With rev-vdW-DF2, we obtain for the reaction Al(acac)Cl* → AlCl* + acac* on Al/Cu-terminated η2-CuAl(001) (axes b < c < a) (acac: acetylacetonate) (remark: this method puts whole depositions too far uphill) a ΔrE for separately adsorbed species of 1.17 eV.

Calculations on the reaction Ir(C2H4)2(Cp)* + O* → Ir(cyclo[CCHCHCHCH])(C2H4)2* + OH* on Ir(211) with r²SCAN+rVV10//rev-vdW-DF2 (remark: this method puts whole depositions too far uphill; an adsorbate's ring lies on the surface, and has nearly left its metal) yield a ΔrE for separately adsorbed species of -0.53 eV.

Calculations on the reaction HI* → H* + I* on Rh(111) precovered with 3.0 CH2CHCH2 per nm² (1.01 nm² cell) with rev-vdW-DF2 (remark: not checked against measurements; an adsorbed state may be short-lived) yield a ΔrE for separately adsorbed species of -2.03 eV.

With r²SCAN+rVV10, we obtain for the etch step (*GeF)(*Si)2SiF + F(g) → (*Si)2SiF2 + *GeF• (F• breaking the Si-Ge dimer bond, from the Si side) on Si0.5Ge0.5(100)(2×1) with one F per dimer atom (at a site where one Si atom starts bonded to F at 1.59, Si at 2.35, Si at 2.36, Ge at 2.47 Å, 1.22 nm² cell) (remark: not checked against measurements; one random arrangement of the alloy) an energy change from the separated reactants to the product of -4.54 eV.